Computed values

We ran PBEsol on the Ge(Al) defect (site 4 of 4) in Al4As7Ga4Sb [Cm] (substitution level 1/8) (remark: doubtful) and found that its net magnetic moment of the simulation cell (spin only) is 0.089 Bohr magnetons and its max. atomic spin moment m_s is 0.013 Bohr magnetons. When the Cl(S) defect in Na3O3SV [R3c] (substitution level 1/4) is calculated with WC, the net magnetic moment of the simulation cell (spin only) is 1 Bohr magnetons and the max. atomic spin moment m_s is 0.735 Bohr magnetons. We ran r2SCAN+D3(BJ)-ATM on the Cs(Fr) defect in FrTe2V [C2/c] (25% Cs-doped) and found that its net magnetic moment of the simulation cell (spin only) is 8 Bohr magnetons and its max. atomic spin moment m_s is 2.101 Bohr magnetons. We ran rVV10 on the Cl(Se) defect (site 4 of 4) in CrSe4Ta2Te2 [P3m1] (6.25% Cl-doped) (remark: doubtful: the cells may be in different spin or electronic states, so their differences needn't come from the stated change) and found that its net magnetic moment of the simulation cell (spin only) is 0.277 Bohr magnetons. We ran mBEEF on the V(Lu)⁰ defect in AlLu2NbO7 [Cm] (33-site supercell) and found that its net magnetic moment of the simulation cell (spin only) is 3 Bohr magnetons and its max. atomic spin moment m_s is 0.711 Bohr magnetons. When the Ru(Al) defect in chalcopyrite silver aluminum sulfide [I-42d] (substitution level 1/10) is calculated with PBEsol, the net magnetic moment of the simulation cell (spin only) is 1 Bohr magnetons and the max. atomic spin moment m_s is 0.501 Bohr magnetons. We ran PBEsol on the Ge(Bi) defect in BiCaClS2 [C2/m] (substitution level 1/6) and found that its net magnetic moment of the simulation cell (spin only) is 1 Bohr magnetons and its max. atomic spin moment m_s is 0.159 Bohr magnetons. We ran revTPSS on the As(O) defect (site 2 of 3) in MgO (magnesium oxide) [Ibam] (substitution level 1/24) and found that its net magnetic moment of the simulation cell (spin only) is 1 Bohr magnetons and its max. atomic spin moment m_s is 0.333 Bohr magnetons.